Calculated properties

HfGeS3 (Pnma)
functional: r2SCAN+rVV10
volume per atom: 23.0 Å3/atom

AlGaCr4 (Cmmm)
functional: r2SCAN meta-GGA
volume per atom: 13.4 Å3/atom

Rb3Ag2PbCl9 (P-3m1)
functional: r2SCAN+rVV10
volume per atom: 28.2 Å3/atom

LaAs5 (P21/m)
functional: r2SCAN meta-GGA
volume per atom: 24.4 Å3/atom

LiPuZrS4 (Imma)
functional: r2SCAN meta-GGA
volume per atom: 24.1 Å3/atom

TlMgP (R-3m)
functional: r2SCAN+rVV10
volume per atom: 25.0 Å3/atom

Hg12SnF7 (P1)
functional: r2SCAN+rVV10
volume per atom: 21.4 Å3/atom

ScPdGa2 (Cmcm)
functional: r2SCAN meta-GGA
volume per atom: 16.8 Å3/atom

Tl5PaS5 (C2/m)
functional: r2SCAN+rVV10
volume per atom: 28.9 Å3/atom

InGeF3 (Cm)
functional: r2SCAN+rVV10
volume per atom: 19.6 Å3/atom

La4IrGa12 (Im-3m)
functional: r2SCAN meta-GGA
volume per atom: 20.5 Å3/atom

Pt2RhMo (I-4m2)
functional: r2SCAN meta-GGA
volume per atom: 14.8 Å3/atom

C14H17F2NO4 (P-1)
functional: r2SCAN+rVV10
volume per atom: 8.3 Å3/atom

ZnIrCa3 (P21/c)
functional: r2SCAN meta-GGA
volume per atom: 26.2 Å3/atom

AgFr5O2Se (P4/mmm)
functional: r2SCAN+rVV10
volume per atom: 38.9 Å3/atom

BiEuSrRaO6 (P-1)
functional: r2SCAN meta-GGA
volume per atom: 16.1 Å3/atom

Al2AuPdLa (P4/nmm)
functional: r2SCAN meta-GGA
volume per atom: 20.2 Å3/atom

RhPd5 (P4/mmm)
functional: r2SCAN meta-GGA
volume per atom: 14.8 Å3/atom

LaCaNaF6 (P3)
functional: r2SCAN meta-GGA
volume per atom: 13.3 Å3/atom

Mg3AcP3 (R-3)
functional: r2SCAN+rVV10
volume per atom: 24.9 Å3/atom

Pu3SrTl2O12 (C2/m)
functional: r2SCAN meta-GGA
volume per atom: 16.8 Å3/atom

Y4AgSeS2 (P2/m)
functional: r2SCAN meta-GGA
volume per atom: 23.0 Å3/atom

In3Ta2Sc4C3 (C2/c)
functional: r2SCAN meta-GGA
volume per atom: 17.2 Å3/atom

Ga2SrBa8 (C2/m)
functional: r2SCAN meta-GGA
volume per atom: 51.3 Å3/atom

SrCuIrO5 (C2/c)
functional: r2SCAN+U
volume per atom: 12.7 Å3/atom

Zr5Au3S (P63/mcm)
functional: r2SCAN meta-GGA
volume per atom: 19.6 Å3/atom

GaAuYLa (F-43m)
functional: r2SCAN meta-GGA
volume per atom: 25.3 Å3/atom

CuY2Ge2O8 (Cm)
functional: r2SCAN meta-GGA
volume per atom: 11.9 Å3/atom

KTl (P63/mmc)
functional: r2SCAN meta-GGA
volume per atom: 39.1 Å3/atom

YScMg3 (P-1)
functional: r2SCAN meta-GGA
volume per atom: 25.0 Å3/atom

Ti2CeNaO6 (Pmn21)
functional: r2SCAN+U
volume per atom: 11.4 Å3/atom

Al2Pd3 (P63/mmc)
functional: r2SCAN meta-GGA
volume per atom: 16.2 Å3/atom